LiAg2Al (P4/mmm), +0.5% biaxial strain in the (001) plane | WC | density of states N(E) averaged over approximately E_F ± 0.2 eV 0.255 states/eV per atom | average v_F 12.11 10⁵ m/s